DFT results

- Ag2Mo2O7 [P-1]: DFT (PBEsol) bulk elastic modulus 58 GPa